DFT results

- LuBiO4 (space group C2/c), at 300 K: DFT-r2SCAN median free path (heat carriers) 15 nm, median speed (heat carriers) 2.4 km/s, median lifetime (heat carriers) 6.1 ps
- Ba2Lu2O5 (space group Ima2): DFT-r2SCAN largest Pockels coefficient 3.63 pm/V, largest n3r 26.6 pm/V, largest n3r over the permittivity along the field 1.33 pm/V
- SrMgP2O7 (strontium magnesium pyrophosphate) (space group P21/c), 600 K: DFT-r2SCAN frequency below which heat is carried (50%) 63 cm-1, frequency below which heat is carried (90%) 269 cm-1
- Cu3PSe3S (space group Cm): r2SCAN + SOC (remark: The undoped crystal's own electrons and holes change the coefficient by 10 μV/K or more up to 10¹⁹ per cm³ at 600 K and up to 10²⁰ at 900 K, and the second set's often at heavier doping and lower temperature too. Those values, of which some even have their sign reversed, hang on the gap, and on giving electrons and holes the same relaxation time. r2SCAN usually makes a gap too narrow. HSE06 gives these bands a gap of 1.10 eV) undoped Seebeck coefficient (best conducting, 300 K) 345 μV/K, undoped Seebeck coefficient (best conducting, 600 K) 149 μV/K, undoped Seebeck coefficient (best conducting, 900 K) -136 μV/K, undoped Seebeck coefficient (second, 300 K) -518 μV/K, undoped Seebeck coefficient (second, 600 K) -218 μV/K, undoped Seebeck coefficient (second, 900 K) 71 μV/K